Crystal & System & Method & Remark & Result \\
\hline
the aqueous conversion of [Cu(C2H8N2)(H2O)]⁺ (distorted trigonal planar, singlet, ligand bound by 2 amine N) to [Cu(C2H8N2)(H2O)2]⁺ (tetrahedral, singlet, ligand bound by 2 amine N) & balanced by liquid water; ligand, in any protonation state: ethylenediamine & LC-ωPBE-D3(BJ)/SMD//B3LYP-D4 with no outer waters & not checked against measurements & ΔG⦵ at 25 °C 12.6 kJ/mol \\
CHCHC(O)CHCHCCH* → CHCHC(O)CHCHC* + CH* on Mo(110) & - & r2SCAN+rVV10//rev-vdW-DF2 & not checked against measurements & reaction energy E$_{rxn}$, non-interacting separate adsorbates -0.60 eV \\